DFT results

compound & space group & system & functional & remark & result \\
\hline
La6GaSb2 & P-62m & (10-10) surface, 7.4 Å film & HISS & - & density of electronic states g(E) within roughly 0.2 eV on either side of the Fermi level 1.457 states/eV per atom \\
MnPdSrGe2(1 0 0) surface & I-4m2 & t_film = 8.5 Å & rev-vdW-DF2 & - & density of electronic states g(E) within roughly 0.2 eV on either side of the Fermi level 0.502 states/eV per atom; spin polarisation in the vicinity of the Fermi level 14.24 %; largest local spin magnetic moment μ_spin 3.355 Bohr magnetons \\
SnNiPdTi(1 1 0) surface & F-43m & t_film = 4.4 Å & GGA-PBEsol & - & density of electronic states g(E) within roughly 0.2 eV on either side of the Fermi level 1.001 states/eV per atom \\
Ni4PdFe(1 0 0) surface & C2/m & t_film = 7.5 Å & r2SCAN meta-GGA & - & density of electronic states g(E) within roughly 0.2 eV on either side of the Fermi level 0.769 states/eV per atom; spin polarisation in the vicinity of the Fermi level -64.46 %; largest local spin magnetic moment μ_spin 3.186 Bohr magnetons \\
AlCu4Sc5 & - & (101) film, slab thickness ca. 13 Å, Miller indices {510} in the underlying cubic lattice, Ag substitution at the outermost Cu positions & GGA-PBEsol & - & density of electronic states g(E) within roughly 0.2 eV on either side of the Fermi level 0.875 states/eV per atom; spin polarisation in the vicinity of the Fermi level 1.33 %; largest local spin magnetic moment μ_spin 0.081 Bohr magnetons \\
Heusler SnPd2Sc(1 1 0) surface & - & t_film = 11.5 Å & optB88-vdW & - & density of electronic states g(E) within roughly 0.2 eV on either side of the Fermi level 0.488 states/eV per atom \\
Ni3Pt4Ta2 & - & (001) film, ~8 Å thick, indexed on the ordered crystal's axes, outermost Ni replaced by Cu & GGA-PBEsol & - & density of electronic states g(E) within roughly 0.2 eV on either side of the Fermi level 0.819 states/eV per atom \\
Zr3Ir & I-42m & (101) surface, 12.5 Å film & HSE06 hybrid DFT & - & density of electronic states g(E) within roughly 0.2 eV on either side of the Fermi level 0.863 states/eV per atom \\
GaPtBa(1 0 0) surface & P4/nmm & t_film = 4.6 Å & HSE12s & doubtful & density of electronic states g(E) within roughly 0.2 eV on either side of the Fermi level 0.605 states/eV per atom \\
SnRhY2(0 1 0) surface & P21/m & t_film = 3.9 Å & r2SCAN+SOC & - & density of electronic states g(E) within roughly 0.2 eV on either side of the Fermi level 0.793 states/eV per atom \\
Ba2Sr6Ca & C2/m & (100) surface, 18.7 Å film & r2SCAN+SOC & - & density of electronic states g(E) within roughly 0.2 eV on either side of the Fermi level 1.446 states/eV per atom \\
SnCuRhMg(1 1 0) surface & F-43m & t_film = 11.1 Å & HSE06 hybrid DFT & - & density of electronic states g(E) within roughly 0.2 eV on either side of the Fermi level 0.323 states/eV per atom \\